BHCl₂(a) → BCl₂(a) + H(a) on the Mo(110) facet by harmonic transition-state theory on rev-vdW-DF2 (remark: this method missed its lab check on barriers) => log10 of the forward rate constant in s⁻¹ at 200 °C 9.4, log10 of the forward rate constant in s⁻¹ at 300 °C 10.2, log10 of the forward rate constant in s⁻¹ at 400 °C 10.7, base-10 logarithm of the per-site reverse rate constant in s⁻¹ at 300 °C and unit coverages 10.0, log10 γ at 300 °C, γ = reaction probability per gas-surface collision 0.0